We ran r2SCAN on HSE06 geometries on C on O's site in HfO2 (space group Pca21) (charge +1, spin 1/2, on the O site with 4 Hf at a mean 2.18 Å, about C1 symmetry, nucleus: O with 4 Hf at 2.14 to 2.22 Å, 2.78 Å from the atom with the most spin) (remark: the electron may be partly the host's own) and found that its quadrupolar coupling constant χ of oxygen-17 is -1.25 MHz and its N↑ − N↓ in the atom's Voronoi cell is 0.019 electrons. When the ligand transfer F* + Hhfac → hfac* + HF, which hands hfac to a top Al atom (originally bonded to 3 O and 3 F) on fluorinated α-Al2O3(0001), θ(F) = 15.3 nm⁻² (lateral cell area of 1.37 nm²) is calculated with r2SCAN+rVV10 (remark: the ligand ends on another atom), the O-Al distance in the product between the atoms that were meant to bond is 3.17 Å.